Computed values

Zr2PdPt3Al2 (P3m1) / LDA / theoretical energy band gap: 0.00 eV
ZrCuIn (P63mc), on the lattice of ZrAuIn / HSE06 (remark: without LO-TO splitting) / top zone-centre optical mode: 176 cm^-1